NbSi4C5 (P3m1), neutral C vacancy (site 5 of 5), 70-atom cell, from the pure elements by DFT (PBEsol) => formation energy 3.7 eV